First-principles data

Crystal  Case  Functional  Remark  Molecular adsorption energy (negative if bound) [eV]
SiOCH, modeled as methylated amorphous SiO2 with 2.8 Si-CH3 and 1.4 OH per nm²  tetraisopropoxohafnium adsorbed, slab cell with a surface area of 1.45 nm²  r2SCAN+rVV10  not checked against measurements; one patch of a glass that a learned potential made; the slab may have a lower form  -1.43